DFT results

DFT-PBEsol predicts that Al4AsP3 (P-43m, No. 215) has an average volume per atom of 21 Å³/atom.
GFN1-xTB (tight binding) predicts that GeSiC2 (P3m1, No. 156) has an average volume per atom of 12 Å³/atom.